Calculated properties

Formula  Case  Method  Remark  Intrinsic domain-wall motion barrier (no defect) for the same wall area [eV]
oxygen vacancy point defect sitting on the 180° wall between ferroelectric domains, wall plane (100), in the tetragonal phase of PbTiO3  a and b locked to those of SrTiO3, defect with q = +2 at (0.5, 0.5, 0) (non-polar parent cell, fractional), A_wall = 65 Å² per defect, flat-wall switching path  HSE06 on r²SCAN+rVV10 geometries  not checked against measurements; may not be converged with the cell's length  0.402